DFT results

When vanadium dioxide (Pnma) is calculated with r²SCAN, the largest local magnetic moment (spin contribution) is 1.108 Bohr magnetons.

When ReK2Cl3Br3 (R3m) is calculated with PW91, the largest local magnetic moment (spin contribution) is 2.509 Bohr magnetons.

We ran r²SCAN on AuCrS2 (P-3m1) and found that its largest local magnetic moment (spin contribution) is 3.068 Bohr magnetons.

We ran HSE on cubic VPbO3 (Pm-3m) (remark: doubtful) and found that its largest local magnetic moment (spin contribution) is 1.135 Bohr magnetons.

We ran r²SCAN on Mn2FeAs2O8 (P21/c) and found that its largest local magnetic moment (spin contribution) is 4.530 Bohr magnetons.

We ran r²SCAN on VSr3O5 (I4/mcm) and found that its largest local magnetic moment (spin contribution) is 0.930 Bohr magnetons.

We ran HSE on FeSeO4 (Cmcm) (remark: not the ground state) and found that its largest local magnetic moment (spin contribution) is 1.871 Bohr magnetons.

When Fe2Ca2GeO7 (P-42_1m) is calculated with r²SCAN, the largest local magnetic moment (spin contribution) is 3.950 Bohr magnetons.

We ran LDA+U on double perovskite barium nickel tungstate and found that its largest local magnetic moment (spin contribution) is 1.691 Bohr magnetons. In the lab, Ba2NiWO6 (Fm-3m) shows an ordered moment of 2.3 μB (perovskite, for Ni, neutron diffraction).

We ran B3LYP on Cr2OSI2 (Pmm2) and found that its largest local magnetic moment (spin contribution) is 3.078 Bohr magnetons.

When VPbSe3 (Pm-3m) is calculated with GGA-PBEsol (remark: not the ground state; doubtful), the largest local magnetic moment (spin contribution) is 1.205 Bohr magnetons.

We ran LDA on CoFeGe2 (P2_1) (same cell size and shape as FeCoSi2) and found that its largest local magnetic moment (spin contribution) is 0.697 Bohr magnetons.

We ran r²SCAN on Ni2TlYF8 (I422) and found that its largest local magnetic moment (spin contribution) is 1.770 Bohr magnetons.

When CuGd2Ge2O8 (Cm) is calculated with PBE+U, the largest local magnetic moment (spin contribution) is 6.840 Bohr magnetons.

We ran HSE on an isolated sheet of Bi2MnS4 and found that its largest local magnetic moment (spin contribution) is 4.478 Bohr magnetons.

We ran r²SCAN on MnZrO3 (R-3) and found that its largest local magnetic moment (spin contribution) is 4.500 Bohr magnetons.